First-principles data

cubic Cl6CsHfRb [F-43m]; HSE06 hybrid DFT (remark: doubtful: it includes the strain energy of another functional's geometry); mixing enthalpy with respect to R-3 Rb2HfCl6 and R-3 Cs2HfCl6 1.654 meV atom⁻¹